With r2SCAN, we obtain for AsB2P (I-42d) an atomic volume of 12.6 Å³/atom.
Calculations on CNb2S2Sr (P4/mmm) (NM calculation) with r2SCAN yield a mass per unit volume of 5.08 g/cm³, a cohesion energy of 5.56 eV/atom and a density of states at the Fermi energy of 0.619 per eV per atom.